DFT results

According to TASK on r2SCAN geometries, the F-43m AlP host with germanium incorporated at 3.12% of the aluminum lattice positions (7.6×10²⁰ cm⁻³) (neutral dopants in a periodic supercell, undoped r2SCAN lattice parameters, without SOC) (remark: not checked against measurements; dopant states pin the Fermi level, so the carrier count is an estimate) has a mean energy of the majority-spin Ge s level in the conduction band (above the valence band edge) of 2.53 eV, a bottom of the majority-spin Ge s level in the conduction band (above the valence band edge) of 2.34 eV, a top of the majority-spin Ge s level in the conduction band (above the valence band edge) of 2.60 eV, a filling of the majority-spin Ge s level in the conduction band of 77 % and a share on Ge of the majority-spin Ge s level in the conduction band of 31 %.